According to r²SCAN, YRu2Si2 (I4/mmm) has a √⟨v_F²⟩ of 5.86 10⁵ m/s, an unscreened plasma frequency along a of 4.24 eV, an ωp,b of 4.24 eV and a c-axis plasma frequency of 5.54 eV.

At the r²SCAN level, orthorhombic MoIr2 (Cmcm, no. 63) shows a √⟨v_F²⟩ of 5.52 10⁵ m/s, an unscreened plasma frequency along a of 7.26 eV, an ωp,b of 4.50 eV and a c-axis plasma frequency of 5.93 eV.

At the r²SCAN level, HfNiAl (P-62m) shows a √⟨v_F²⟩ of 4.12 10⁵ m/s.

According to r²SCAN, Ni8Si (I4/mmm) has a √⟨v_F²⟩ of 3.86 10⁵ m/s, an unscreened plasma frequency along a of 5.36 eV, an ωp,b of 5.36 eV and a c-axis plasma frequency of 5.58 eV.

According to r²SCAN, CsCl-type MnNi has a √⟨v_F²⟩ of 6.17 10⁵ m/s, an unscreened plasma frequency along a of 6.35 eV, an ωp,b of 6.35 eV and a c-axis plasma frequency of 6.35 eV.

At the r²SCAN level, hexagonal VRu3Ir2 (P-62m, no. 189) shows a √⟨v_F²⟩ of 4.79 10⁵ m/s, an unscreened plasma frequency along a of 4.76 eV, an ωp,b of 4.76 eV and a c-axis plasma frequency of 4.98 eV.

At the r²SCAN level, orthorhombic WCoSi (Pnma, no. 62) shows a √⟨v_F²⟩ of 2.12 10⁵ m/s, an unscreened plasma frequency along a of 1.94 eV, an ωp,b of 2.19 eV and a c-axis plasma frequency of 2.10 eV.

At the r²SCAN level, orthorhombic ScPtAl (Pnma, no. 62) shows a √⟨v_F²⟩ of 4.68 10⁵ m/s, an unscreened plasma frequency along a of 4.23 eV, an ωp,b of 4.00 eV and a c-axis plasma frequency of 2.83 eV.